DFT results

We ran r2SCAN meta-GGA on InAlN2 in Pna21 (remark: no self-trapped carrier was found) and found that its hole self-trapping energy is 0.00 eV.
We ran r2SCAN meta-GGA on the (100) surface of LiCu in Fd-3m and found that its work function is 3.17 eV.
When triclinic NbSi₂₃O₄₈ in No. 1 is calculated with r2SCAN meta-GGA, the density is 2.66 g/cm³, the energy above competing phases is 31 meV/atom and the cohesive energy is 6.45 eV/atom.
We ran r2SCAN meta-GGA on CaPt4In6 in I-42m and found that its density is 10.26 g/cm³, its energy above competing phases is 26 meV/atom, its cohesive energy is 4.24 eV/atom and its states at Fermi level is 0.45 per eV per atom.
When the hexagonal ordered Hf₀.₂₅Zr₀.₇₅(10-13) surface in No. 194 is calculated with r2SCAN meta-GGA, the surface energy is 1.94 J/m2.
We ran r2SCAN meta-GGA on Ca2Ge in Pnma (remark: another defect is cheaper) and found that its energy of the cheapest swap of two unlike atoms is 5.07 eV.
We ran r2SCAN meta-GGA on Fe at an interstitial site (Feᵢ) in orthorhombic Zn₂HgO₃ in No. 43 and found that its volume that one added Fe atom takes up is 20.5 Å³ and its change of the cell's net moment with one Fe atom added is 4.19 μB.
We ran r2SCAN meta-GGA on a neutral N vacancy in AcGaN in P4/nmm and found that its change of the net moment by a vacancy is 0.00 μB.